First-principles data

Formula & System & Theory & Remark & Result \\
\hline
amorphous Al2O3 with 7.2 OH per 100 Å² of surface & reaction O-H* + Hf(MeCp)2Me2 → O-Hf(MeCp)Me2* + MeCpH (Hf(MeCp)2Me2 = dimethylbis(methylcyclopentadienyl)hafnium), 2.22 nm² of surface per supercell & r2SCAN+rVV10 & not checked against measurements; one patch of a glass that a learned potential made; the slab has a lower form & reaction energy from the separated reactants to the adsorbed products -0.94 eV; reaction energy from the separated reactants to the separated products -0.30 eV; by-product desorption energy 0.63 eV \\
a-SiC:H with 42 at.% H (modeled as Si40C44H60) & reaction Si-H + H2 → Si-H + H2 of one molecule with one Si-H bond, one 1.48 Å bond sampled as typical, leaving H initially bonded to 1 Si, attacked Si lying 1.48 Å from its H neighbour and 1.85, 1.87 and 1.89 Å from its three C neighbours & PBE0-D3(BJ) on r2SCAN+rVV10 geometries & the same calculation in r2SCAN+rVV10 missed its lab check on reaction energies; the glass is a bond-switching model; an exchange, so it measures only a rearrangement of the glass & E(reacted glass) + E(gas-phase by-product) − E(pristine glass) − E(gas-phase reactant) 0.00 eV \\
Cu(100), with half a layer of Cl in fourfold hollows (c(2×2)) & reaction H2 → H* + H* (on the surface's metal atoms), 1.01 nm² of surface per supercell & rev-vdW-DF2//r2SCAN+rVV10 & not checked against measurements & energy of the adsorbed products relative to the separated reactants, with surface annealing 0.32 eV \\
amorphous HfO2 with 6.7 F/nm² & etch step *HfF4 + HCl(g) → *HfF4-Cl + H (on 1 O) (HCl splitting its H-Cl bond), initial bond lengths at one Hf site: Hf–O 1.96, 2.03, 2.03 Å, Hf–F 2.16, 2.18, 2.25, 2.43 Å, cell area 1.19 nm² & HSE06-D3(BJ)//r2SCAN+rVV10 & not checked against measurements; one patch of a glass that a learned potential made; one site of one small amorphous model; other bonds change too; the product isn't quite the equation's; the surface is metastable, as it has a lower form & E(product) − E(separated reactants) -1.31 eV \\
Ru(0001), with a quarter layer of O in hcp hollows (2×2) & reaction MoOCl4 → MoOCl3* + Cl*, 1.01 nm² cell & RPBE//r2SCAN+rVV10 & not checked against measurements & energy of the adsorbed products relative to the separated reactants, with surface annealing -1.59 eV \\
bare CoSi2(111) with the surface stacking sequence Si/Co/Si & reaction MoO2Cl2 → MoOCl2* + O*, 1.10 nm² of surface per supercell & optB88-vdW//r2SCAN+rVV10 & not checked against measurements; other bonds change too & reaction energy from the separated reactants to the adsorbed products -2.16 eV \\
reaction Co(Me-amd)* → Co* + Me-amd* on Co/Si-terminated CoSi(100) & Me-amd: N,N'-dimethylacetamidinate & RPBE//rev-vdW-DF2 & this method puts whole depositions too far uphill & reaction energy with each species adsorbed separately 0.16 eV \\
elementary step CH2CO* + * → CH2C* + O* on Co(0001) & - & rev-vdW-DF2 & not checked against measurements & reaction energy with each species adsorbed separately -0.74 eV \\
hydroxylated monoclinic ZrO2 (-111) surface with a bridging OH density of 4.5 nm⁻² & reaction O-[C4H12NSi]* + Zr(NMe2)4 → O-Zr(NMe2)3* + [C4H12NSi]NMe2* (Zr(NMe2)4 = tetrakis(dimethylamido)zirconium) at a full inhibitor layer of bis(dimethylamino)dimethylsilane (bound by SiMe2(NMe2)2 + H* → SiC4H12N* + C2H7N; 2.3 per nm²), less one molecule per cell,, 1.33 nm² of surface per supercell & r2SCAN+rVV10 & not checked against measurements; other bonds change too & reaction energy from the separated reactants to the adsorbed products 0.38 eV \\
amorphous WO3 with 4.1 OH/nm² (model of the native oxide on W) & reaction O-H* + Hf(NMe2)4 → O-Hf(NMe2)3* + HNMe2 (with further changes of bonds; Hf(NMe2)4 = tetrakis(dimethylamido)hafnium), 1.46 nm² of surface per supercell & HSE06-D3(BJ)//r2SCAN+rVV10 & not checked against measurements; includes a surface proton's move; one patch of a glass that a learned potential made; other bonds change too & reaction energy from the separated reactants to the separated products -3.32 eV \\
dissociation of adsorbed SiN into adsorbed N and Si on the Si-terminated PtSi(011) surface (lattice parameters b < a < c) & - & rev-vdW-DF2 & not checked against measurements; the surface itself rearranges & reaction energy with each species adsorbed separately 1.09 eV \\
the reaction SiBrCl3* → SiCl3* + Br* on Si-terminated Mo3Si(110) & - & rev-vdW-DF2 & not checked against measurements; an adsorbed state has a lower form, perhaps behind a barrier & reaction energy with each species adsorbed separately -1.37 eV \\
the reaction BO* → B* + O* on Ir(211) & - & optB88-vdW//rev-vdW-DF2 & not checked against measurements & reaction energy with each species adsorbed separately 0.31 eV \\
the reaction (CH3)3CNH2* → (CH3)3CNH* + H* on Mo(111) & - & RPBE//rev-vdW-DF2 & not checked against measurements & reaction energy with each species adsorbed separately -0.35 eV \\
*Ti(N(CH3)2)2Cl2 + *AlH3 → *Ti(N(CH3)2)2Cl + *AlH3Cl on Al3Ti(110) (Al-terminated) & - & rev-vdW-DF2 & this method puts whole depositions too far uphill & reaction energy with each species adsorbed separately 0.00 eV \\
bare Si0.5Ge0.5(100), with buckled dimers (p(2×2)) & reaction SiHCl3 → SiHCl2* + Cl*, 1.22 nm² cell & r2SCAN+rVV10 & not checked against measurements; one random arrangement of the alloy & reaction energy from the separated reactants to the adsorbed products -2.10 eV \\